Simulation summary

Q: What does DFT-r2SCAN give for La4Fe3O12 [P-1]?
A: The net magnetization is 0.00 μB/atom.